First-principles data

Within PBEsol on HSE06 bands with spin–orbit coupling, hexagonal ordered Si0.5Ge0.5 (space group #187) is found to have a μ_h (∥ c, 300 K) of 2050 cm² V⁻¹ s⁻¹.

Within r2SCAN+rVV10, trigonal SnSc4S7 (space group #164) (remark: without LO-TO splitting) is found to have a maximum zone-center phonon frequency (no LO-TO splitting) of 366 1/cm.

hexagonal Ag3Si (space group #194) was studied in HSE12s, where its mean density of states in a window of roughly ±0.2 eV centred on E_F equals 0.225 states/eV per atom.

rhombohedral In2ScGaN4 (space group #160) was studied in TPSS, where its computed minimum direct energy gap equals 1.294 eV.